Calculated properties

WC run on (010) Cu2Al5 surface (space group P-1), thickness t = 17.0 Å finished: density of states within about 0.2 eV of the Fermi level = 0.408 states/eV per atom
PBEsol run on molybdenum(IV) telluride (MoTe2), Bi incorporated on the Mo sublattice in a sheet, 8.33% Bi substitution finished: height between the outermost atoms = 4.236 Å, mean distance from the doped site to its 8 nearest neighbours = 3.091 Å, change in area per atom = 2.620 %
PET-OMAD-S (machine-learned potential) run on zinc tin diarsenide (ZnSnAs2) (space group P-4m2), Au incorporated on the Zn sublattice, sublattice concentration 1/8 finished: substitution energy = 0.96 eV
PET-MAD-S 1.6 (machine-learned potential) run on SnGe3 (space group R3m) finished: energy of formation = 0.05 eV per atom
PBEsol run on (110) Mg2SnZnO4 surface (space group I4mm), thickness t = 10.9 Å finished: surface energy = 0.28 J/m²
PBEsol+D3(BJ) run on berndtite (tin(IV) sulfide) (space group P-3m1), Sb incorporated on the Sn sublattice, sublattice concentration 1/9 (remark: doubtful) finished: net spin moment of the cell = 0.466 μB, largest spin moment on one atom = 0.061 μB
PBE run on (100) Ga2AlAs3 surface (space group Imm2), thickness t = 6.1 Å finished: mean distance to the nearest neighbour = 2.479 Å, distance between the film's outermost nuclei = 4.555 Å, shortest distance between two atoms = 2.458 Å
PBEsol run on (0001) CaMg2Bi2 surface (space group P-3m1), thickness t = 15.2 Å finished: surface energy = 0.55 J/m²
PBE+D3(BJ) run on Bi2Sb2S3Te3 (space group Cm), neutral vacant Sb site (site 2 of 2), calculated in a cell of 30 atoms finished: mean outward shift of the defect site's first shell of neighbours = -0.008 Å, largest shift of a host atom = 0.124 Å
r2SCAN run on (010) ZrTi2N3 surface (space group Immm), thickness t = 6.5 Å finished: density of states within about 0.2 eV of the Fermi level = 0.400 states/eV per atom
PBEsol run on Ni3Sn2Sb2 (space group C2/m) finished: volume = 17.8 Å³ per atom
PET-OMat-S (machine-learned potential) run on GeSn2N4 (space group P21/m) finished: energy of formation = 0.17 eV per atom
SevenNet-l3i5 (machine-learned potential) run on BaMg2Bi2 (space group P-3m1), neutral vacant Ba site, +1.5% biaxial (0001) strain, 30-atom supercell, elemental reference states finished: defect formation energy = 2.55 eV
r2SCAN run on ScIn2N3 (space group Immm) finished: mean electron mass = 0.15 electron masses
revPBE+D3(BJ) run on (11-20) InAlO3 surface (space group R3c), thickness t = 5.1 Å finished: theoretical smallest direct gap = 1.866 eV
PBEsol run on Ga3Al2PAs4 (space group R3m) finished: energy of formation = -0.38 eV per atom